Calculated properties

orthorhombic MgPd3 (Pmmn, No. 59), pressure: 3 GPa by PBEsol → volume 14.7 Å³/atom